Calculated properties

HSE06 run on ordered Ge₀.₅Si₀.₅O₂ (P-42₁m), (001) surface plane, 11.2 Å thick layer finished: conduction band minimum below the vacuum level = 4.97 eV
PBE run on ordered AlP₀.₅As₀.₂₅Sb₀.₂₅ (R3m), (11-20) surface plane, 10.1 Å thick layer finished: conduction band minimum below the vacuum level = 4.52 eV
PBEsol+D3(BJ) run on In₃Ga₃S₂Se₄ (Cm), isolated sheet, 1-layer (remark: doubtful) finished: conduction band minimum below the vacuum level = 4.09 eV
PBE run on Ga2PAs (P3m1), (11-20) surface, 5.9 Å film finished: conduction band minimum below the vacuum level = 4.53 eV
HSE06@PBE run on SnSi₅ (Imm2), (010) surface plane, d_slab = 11.9 Å, hydrogen termination finished: conduction band minimum below the vacuum level = 3.39 eV
PBEsol run on tantalum pentoxide (Cmmm), (010) surface plane, 6.5 Å thick layer finished: conduction band minimum below the vacuum level = 3.73 eV; vs measured: Ta2O5 (phase not stated): electron affinity 3.3 eV
PBE+D3(BJ) run on Hf₃S₄Se₂ (Cm), isolated sheet, 2 ML finished: conduction band minimum below the vacuum level = 5.10 eV
HSEsol run on SnGe₂Se₃ (Cm), (010) surface plane, 4.0 Å thick layer finished: conduction band minimum below the vacuum level = 3.74 eV